Computed values

Within r²SCAN+D3(BJ), Ta2NbMoS8 (Pmm2) (remark: without LO-TO splitting) is found to have a maximum zone-center phonon frequency (no LO-TO splitting) of 407 cm⁻¹.

Ca2Hf3O8 (C2/m) (+0.75% shear, axes [100] and [010]) was studied in PBEsol (remark: without LO-TO splitting), where its maximum zone-center phonon frequency (no LO-TO splitting) equals 648 cm⁻¹.